First-principles data

compound & symmetry & system & functional & remark & result \\
\hline
amorphous oxide of Ga and Zn in the atomic ratio 1:2 & - & Zn atom (bonded to 5 O; 3.25 Å from the defect) at interstitial H (charge -1; as H on metal; nearest metals Zn at 1.6 Å, Zn at 1.7 Å, Zn at 2.9 Å, Ga at 3.0 Å and Zn at 3.2 Å) & r²SCAN & such values missed their lab check; a learned potential made the glass; usually not the lowest form at this charge & quadrupole coupling C_Q of ⁶⁷Zn -29.7 MHz; field-gradient asymmetry η 0.81 \\
initially bare α-quartz SiO2(0001), closed by siloxane bridges, after adsorbing 3.5 HCl per nm² & - & 1.44 nm² cell & r2SCAN+rVV10 & a rebuilt layer, which a real surface needn't reach & number of broken back bonds in the cell 22 \\
gas-phase reaction HfCp2Cl2 + H2O → HfCpCl2(OH) + CpH & - & - & PBE0-D3(BJ) & not checked against measurements & reaction enthalpy at 298 K 14.7 kJ/mol; reaction entropy at 298 K and 1 bar 59 J/(mol K) \\
clean surface of InGaZnO$_4$ in the amorphous phase & - & surface Ga atom (bonded to 4 O, and to O of the adsorbate; 2.2 Å below the adsorbate-free surface's top heavy atom) beside intact adsorbed MoO2Cl2, adsorbate coverage of 0.86 per nm² & PBEsol ΔSCF on r2SCAN+rVV10 geometries & its lab check passed, but had no case like this; one small patch, and a learned potential made the glass; partly dissociated, with a bond stretched by over 18%; at best metastable, as a reacted form is lower & core-level Ga 2p3/2 binding-energy shift (relative to the substrate's own line) 0.58 eV \\
MoF* → Mo* + F* on Si-terminated tetragonal MoSi$_2$(112) & - & - & r2SCAN+rVV10//rev-vdW-DF2 & the same calculation in rev-vdW-DF2 missed its lab check & activation barrier from the adsorbed reactant 0.63 eV \\
gaseous HfOF2 & - & name: difluorooxohafnium & ωB97M-V without VV10//ωB97X-D3(BJ) & not checked against measurements & mean static electronic polarizability 5.36 Å³ \\
alpha-Al2O3 & R-3c & interstitial Cu, in the growth that favours it most, with chemical potentials relative to the elements of 0 eV for Cu & r2SCAN with HSE06 band edges & a lower state may be missing; an unsure finite-size correction; not checked against measurements & formation energy with Fermi level at valence band top (charge +3) -2.35 eV \\
α-gallium nitride & - & oxygen–hydrogen complex (O$_{\mathrm{N}}$–H$_{\mathrm{i}}$), ground-state configuration in each charge state & DD-r2SCAN & the pair may not be bound; not checked against measurements & relaxation volume (charge +2, Fermi level at the valence band top) 5.1 Å³; relaxation volume (charge +2, Fermi level at the conduction band bottom) 17.2 Å³; slope of the formation energy with tensile biaxial strain in the (001) plane (charge +2, Fermi level at the valence band top) -148 meV/%; slope of the formation energy with tensile strain under uniaxial stress along [100] (charge +2, Fermi level at the valence band top, minimum over orientations) -83 meV/%; slope of the formation energy with tensile strain under uniaxial stress along [100] (charge +2, Fermi level at the valence band top, maximum over orientations) -30 meV/% \\